Formula; Symmetry; Functional; Remark; Energy of mixing ΔE_mix (reference states: MgAu2Se4 and MgAu2S4, both in space group I41/a) [meV/atom]
Mg2Au4SeS7; P1; optPBE-vdW; doubtful: it includes the strain energy of another functional's geometry; 0.867